First-principles data

| Crystal | Case | Functional | Remark | Result |
|---|---|---|---|---|
| Mo(110) with O occupying threefold hollows at half-monolayer coverage, (2×1) | band of the rock of NH2 bonded to Mo and N (mixed with the twist of NH2 bonded to Mo and N; bend of NH bonded to two Mo and N; one mode per cell) at the reacting site after the step N2H4 → NHNH2* + H* (N2H4 dissociates at a bond to H), cell area 1.1 nm² | r2SCAN+rVV10 | such values missed their lab check in r2SCAN+rVV10; the product may have lower forms | wave number (harmonic) 636 cm-1; harmonic frequency of the deuterated isotopologue (D replacing H) 477 cm-1 |
| a-SiO$_{2}$ (4.1 OH/nm²) | band of the antisymmetric C-H stretch of CH3 bonded to C (2 modes per cell) at the reacting site after the step (O)2Hf(NEtMe)2* + H2O → (O)2Hf(NEtMe)(OH)* + HNEtMe (earlier: Hf(NEtMe)4 binds at O-H and loses NEtMe as HNEtMe, then the grafted group loses NEtMe as HNEtMe to another O-H), cell area 1.5 nm² | DFT-PBEsol | such values missed their lab check in r2SCAN+rVV10; one small patch, and a learned potential made the glass; the product may have lower forms | harmonic band position averaged over modes with intensities as weights 3032 cm-1 |
| Si(100)-(2×1), with one H on each dimer atom | gain peak (mostly the twist of CH2 bonded to two C) in the infrared difference spectrum (after less before, reacting groups only, field normal to the surface, 20 cm-1 line width) of the step Si-H* + Ru(EtCp)(dmpd) → Si-Ru(EtCp)* + Hdmpd (dmpd = 2,4-dimethylpentadienyl), 1.2 nm² cell | r2SCAN+rVV10 | the product may have lower forms | wave number (harmonic) 1279 cm-1 |
| surface-hydroxylated α-Al$_{2}$O$_{3}$(0001) with bridge-bonded OH at an areal density of 15.3 nm⁻² | band of the bend of OH bonded to two Al (mixed with the bend of OH bonded to two Al and Ti; the 2nd highest in wavenumber of 3 such; one mode per cell) at the reacting site after the step O-SiMe3* + TiCl4 → O-TiCl3* + SiMe3Cl (earlier: SiMe3(NMe2) binds at O-H and loses NMe2 as HNMe2), cell area 1.4 nm² | r2SCAN+rVV10 | such values missed their lab check in r2SCAN+rVV10; the product may have lower forms; less sure, as it couples to atoms that were held | wave number (harmonic) 860 cm-1 |